Computed values

H-terminated Si(111) (one H per surface Si) after addition of 3.5 HF per nm², recoil ejection of H from the surface, T = 0 K, cell area A = 1.15 nm², outward recoil ⊥ surface, outermost H bound to 1 surface Si by DFT-r2SCAN (remark: Bader's method divides the host's own bonds unreliably) => mean Bader charge ⟨q_Si⟩ of its bonding partners before the recoil 2.04 e